First-principles data

crystal  space group  method  calculated smallest direct gap [eV]
ordered PbS₀.₂₅Te₀.₇₅  No. 6  optB88-vdW  0.728